First-principles data

According to transition-state theory on rev-vdW-DF2//r²SCAN+rVV10, HfCl4 adsorbed on a full inhibitor layer of acetone (bound by acetone → C3H5O* + ½ H2; 4.7 per nm²) on bare W(110) (1.48 nm² cell, gas at 10 Pa) (remark: not checked against measurements; the adsorbed precursor has a lower state, perhaps behind a barrier; with estimated vibrations) has a log10 of the equilibrium fractional coverage by the intact molecule, ignoring reactions (250 °C) of -9.7. At the transition-state theory on r²SCAN+rVV10 level, H2 adsorbed on amorphous Si3N4 with 4.3 NH2 and 4.3 NH per nm², carrying the product of N-H* + Ru(acac)2(CO)2 → N-Ru(acac)(CO)2* + Hacac (2.33 nm² cell, gas at 10 Pa) (remark: not checked against measurements; one patch of a glass that a learned potential made; the precursor's own reaction is doubtful; the slab has a lower form) shows a log10 of the equilibrium fractional coverage by the intact molecule, ignoring reactions (250 °C) of -6.7. According to transition-state theory on ωB97M-V//r²SCAN+rVV10, bis(ethylcyclopentadienyl)ruthenium adsorbed on a full inhibitor layer of octylphosphonic acid (bound by OctPO3H2 + OH* → PC8H18O3* + H2O; 4.1 per nm²), less one molecule per cell, on a-SiO2 with a surface OH coverage of 4.1 per nm² (10 Pa gas pressure, 1.45 nm² cell) (remark: not checked against measurements; one patch of a glass that a learned potential made; the reference layer relaxed to a lower form; the slab has a lower form; with estimated vibrations) has a log10 of the equilibrium fractional coverage by the intact molecule, ignoring reactions (250 °C) of -6.9. According to transition-state theory on r²SCAN+rVV10, tetrakis(ethylmethylamido)hafnium adsorbed on TiN(111) with F adsorbed at full coverage in the would-be N positions of the next layer (10 Pa gas pressure, 0.93 nm² cell) (remark: not checked against measurements; crowded by its periodic images) has a log10 of the equilibrium fractional coverage by the intact molecule, ignoring reactions (250 °C) of -6.9. According to transition-state theory on rev-vdW-DF2//r²SCAN+rVV10, H2O adsorbed on a full inhibitor layer of butyl(dimethylamino)dimethylsilane (bound by SiMe2(nBu)(NMe2) → SiC8H20N* + ½ H2; 1.9 per nm²) on bare Ru(0001) slab (10 Pa gas pressure, 1.57 nm² cell) (remark: r2SCAN+rVV10 missed its lab check on layers' densities and losses) has a log10 of the equilibrium fractional coverage by the intact molecule, ignoring reactions (250 °C) of -9.1. At the transition-state theory on rev-vdW-DF2//r²SCAN+rVV10 level, dicarbonyl(methylcyclopentadienyl)(nitrosyl)molybdenum adsorbed on a-WO3 with 4.1 OH/nm² (W native oxide model) (10 Pa gas pressure, 1.46 nm² cell) (remark: not checked against measurements; one patch of a glass that a learned potential made) shows a log10 of the equilibrium fractional coverage by the intact molecule, ignoring reactions (250 °C) of -7.7. At the transition-state theory on rev-vdW-DF2//r²SCAN+rVV10 level, MoO2Cl2 adsorbed on a full inhibitor layer of (dimethylamino)trimethylsilane (bound by SiMe3(NMe2) + F* → C2H6N* + SiC3H9F; 2.5 per nm²), less one molecule per cell, on amorphous HfO2 with 6.7 F per nm² (1.19 nm² cell, gas at 10 Pa) (remark: not checked against measurements; one patch of a glass that a learned potential made; the slab has a lower form; with estimated vibrations) shows a log10 of the equilibrium fractional coverage by the intact molecule, ignoring reactions (400 °C) of -6.5. At the transition-state theory on HSE06-D3(BJ)//r²SCAN+rVV10 level, MoOCl4 adsorbed on Si0.5Ge0.5(100), with OH on each dimer's Si and H on its Ge, on alternate sides of the row (1.22 nm² cell, gas at 10 Pa) (remark: not checked against measurements; an electron probably moves on adsorption; one random arrangement of the alloy) shows a log10 of the equilibrium fractional coverage by the intact molecule, ignoring reactions (250 °C) of 0.0.